Computed values

Formula  Case  Theory  Remark  Reaction energy (from the separated reactants to the product) [eV]
(2×1)-reconstructed Si(100) carrying one Cl on every dimer atom  etch step (*O)(*Si)(*SiCl)SiCl + Cl(g) → Si-Cl-Si, with the radical bridging the two atoms whose bond has parted (Cl• breaking the Si-Si dimer bond; O inserted in one of its back bonds), 1.18 nm² cell  r²SCAN+rVV10  not checked against measurements; its electronic state is in doubt; without the halogen atom's spin-orbit coupling  -1.58